Calculated properties

rev-vdW-DF2 predicts that an ordered monolayer of the thiol C10H5F17S (R-SH → RS* + ½ H2, R = 1H,1H,2H,2H-perfluorodecyl) on clean aluminum (111) surface (2.9 molecules per nm², 1 per cell) (remark: not checked against measurements) has a surface work function prior to functionalisation of 4.24 eV. r²SCAN+rVV10 on rev-vdW-DF2 geometries gives an ordered monolayer of the thiol C6H6S (R-SH → RS* + ½ H2, R = phenyl) on bare Ir(111) (4.49 molecules per nm², 2 per cell) (remark: not checked against measurements) a surface work function prior to functionalisation of 5.64 eV.